Calculated properties

Compound	Symmetry	Theory	Result
C2H8FN4O4P	Cc	r2SCAN+D3(BJ)	computed electronic band gap 5.6 eV
La3Cu4Sn4	I-43m	PBEsol	spectral reflectance at 589 nm 60.32 %; index of refraction at 589 nm 2.679; Im(ñ) at 589 nm 3.670; index of refraction at 193 nm 0.932; Im(ñ) at 193 nm 1.958